First-principles data

transition-state theory on rev-vdW-DF2//r2SCAN+rVV10 gives the reaction CH3S* + H2 → MeSH + H* at a full inhibitor layer of methanethiol (bound by MeSH → CH3S* + ½ H2; 6.2 per nm²) on bare TiN(100) (1.78 nm² cell, gas at 10 Pa) (remark: r2SCAN+rVV10 missed its lab check on layers' densities and losses; the loss may only thin the layer) a common logarithm of the net per-site reaction rate in s⁻¹ at 150 °C, competition from other reactions ignored of -10.8, a common logarithm of the net per-site reaction rate in s⁻¹ at 250 °C, competition from other reactions ignored of -7.4, a common logarithm of the net per-site reaction rate in s⁻¹ at 350 °C, competition from other reactions ignored of -5.2 and a common logarithm of the net per-site reaction rate in s⁻¹ at 450 °C, competition from other reactions ignored of -3.7.